formula & space group & case & method & result \\
\hline
MgSc2SiO6 & P-6m2 & at 3 GPa & GW (G0W0 from PBEsol) & calculated minimum direct band gap 3.868 eV \\
NaLaVO4 (sodium lanthanum vanadium oxide) & I4mm, tetragonal & +5.4% shear strain between [001] and [100] & GGA-PBE & average nearest-neighbour interatomic distance 2.049 Å; distance from oxygen to the closest atom in its first coordination shell 1.842 Å; largest O–ligand distance in the first coordination shell 2.337 Å \\